Cu4O4Si (I-4m2)
functional: r2SCAN
density: 4.40 g/cm³
energy above competing phases: 132 meV/atom
cohesive energy: 4.73 eV/atom